Calculated properties

Sr4Bi6O19 (space group I23) / HSE06 with spin–orbit coupling / thermopower of the undoped material at 900 K assuming DOS-proportional scattering: -791 uV/K
Al2MoO6 (space group P42/mnm) / r²SCAN with spin–orbit coupling (remark: The undoped crystal's own electrons and holes change the coefficient by 10 μV/K or more up to 10¹⁸ per cm³ at 900 K, and the second set's often at heavier doping and lower temperature too. Those values hang on the gap, and on giving electrons and holes the same relaxation time. r2SCAN usually makes a gap too narrow. HSE06 gives these bands a gap of 2.21 eV) / thermopower of the undoped material at 600 K assuming DOS-proportional scattering: -366 uV/K / thermopower of the undoped material at 900 K assuming DOS-proportional scattering: -185 uV/K
ZnSnAsP (space group Cc, No. 9) / HSE06 with spin–orbit coupling / thermopower of the undoped material at 600 K assuming DOS-proportional scattering: -953 uV/K / thermopower of the undoped material at 900 K assuming DOS-proportional scattering: -632 uV/K
Nb2Ru3Ge2 (niobium ruthenium germanide) (space group R3m, No. 160) / HSE06 with spin–orbit coupling / thermopower of the undoped material at 600 K assuming DOS-proportional scattering: -493 uV/K / thermopower of the undoped material at 900 K assuming DOS-proportional scattering: -350 uV/K
TlMo3Te3 (thallium molybdenum telluride) (space group P6_3/m, No. 176) / r²SCAN with spin–orbit coupling (remark: The undoped crystal's own electrons and holes change the coefficient by 10 μV/K or more up to 10²⁰ per cm³ at 300 K, up to 10²⁰ at 600 K and up to 10²⁰ at 900 K, and the second set's often at heavier doping and lower temperature too. Those values, of which some even have their sign reversed, hang on the overlap, and on giving electrons and holes the same relaxation time. r2SCAN can close a real gap. HSE06 gives these bands no gap) / thermopower of the undoped material at 300 K assuming DOS-proportional scattering: 28 uV/K / thermopower of the undoped material at 600 K assuming DOS-proportional scattering: 20 uV/K / thermopower of the undoped material at 900 K assuming DOS-proportional scattering: 19 uV/K
Ta2Pt3S8 (tantalum platinum sulfide) (space group Pbam, No. 55) / r²SCAN with spin–orbit coupling (remark: The undoped crystal's own electrons and holes change the coefficient by 10 μV/K or more up to 10¹⁸ per cm³ at 600 K and up to 10¹⁹ at 900 K, and the second set's often at heavier doping and lower temperature too. Those values, of which some even have their sign reversed, hang on the gap, and on giving electrons and holes the same relaxation time. r2SCAN usually makes a gap too narrow. HSE06 gives these bands a gap of 1.15 eV) / thermopower of the undoped material at 600 K assuming DOS-proportional scattering: -409 uV/K / thermopower of the undoped material at 900 K assuming DOS-proportional scattering: -359 uV/K
intermetallic CsGa7 (space group R-3m, No. 166) / HSE06 with spin–orbit coupling / thermopower of the undoped material at 300 K assuming DOS-proportional scattering: 52 uV/K / thermopower of the undoped material at 600 K assuming DOS-proportional scattering: 101 uV/K / thermopower of the undoped material at 900 K assuming DOS-proportional scattering: 107 uV/K
BaCu2F8 (barium copper fluoride) (space group C2, No. 5) / r²SCAN with spin–orbit coupling (remark: The undoped crystal's own electrons and holes change the coefficient by 10 μV/K or more up to 10¹⁹ per cm³ at 900 K, and the second set's often at heavier doping and lower temperature too. Those values hang on the gap, and on giving electrons and holes the same relaxation time. r2SCAN usually makes a gap too narrow. HSE06 gives these bands a gap of 3.42 eV; The holes are so heavy that they may hop rather than move in bands, which the calculation assumes) / thermopower of the undoped material at 600 K assuming DOS-proportional scattering: 565 uV/K / thermopower of the undoped material at 900 K assuming DOS-proportional scattering: 464 uV/K
In3GaN4 (indium gallium nitride) (space group Cm, No. 8) / r²SCAN with spin–orbit coupling (remark: The undoped crystal's own electrons and holes change the coefficient by 10 μV/K or more up to 10¹⁹ per cm³ at 600 K and up to 10²⁰ at 900 K, and the second set's often at heavier doping and lower temperature too. Those values, of which some even have their sign reversed, hang on the gap, and on giving electrons and holes the same relaxation time. r2SCAN usually makes a gap too narrow. HSE06 gives these bands a gap of 1.02 eV) / thermopower of the undoped material at 300 K assuming DOS-proportional scattering: -487 uV/K / thermopower of the undoped material at 600 K assuming DOS-proportional scattering: -208 uV/K / thermopower of the undoped material at 900 K assuming DOS-proportional scattering: -128 uV/K
cesium hexachlorocerate(IV) (space group P-3m1, No. 164) / r²SCAN with spin–orbit coupling / thermopower of the undoped material at 900 K assuming DOS-proportional scattering: 1089 uV/K
MgNi3B2 (magnesium nickel boride) (space group P6_422, No. 181) / r²SCAN with spin–orbit coupling (remark: The undoped crystal's own electrons and holes change the coefficient by 10 μV/K or more up to 10²¹ per cm³ at 300 K, up to 10²¹ at 600 K and up to 10²¹ at 900 K, and the second set's often at heavier doping and lower temperature too. Those values hang on the overlap, and on giving electrons and holes the same relaxation time. r2SCAN can close a real gap) / thermopower of the undoped material at 300 K assuming DOS-proportional scattering: 15 uV/K / thermopower of the undoped material at 600 K assuming DOS-proportional scattering: 12 uV/K / thermopower of the undoped material at 900 K assuming DOS-proportional scattering: 9 uV/K
CaZn2As2 (calcium zinc arsenide) (space group P-3m1, No. 164) / HSE06 with spin–orbit coupling / thermopower of the undoped material at 600 K assuming DOS-proportional scattering: 478 uV/K / thermopower of the undoped material at 900 K assuming DOS-proportional scattering: 266 uV/K